Calculated properties

AgNaPo [P4/nmm]
functional: PBEsol
mean atomic volume: 26.5 Å^3/atom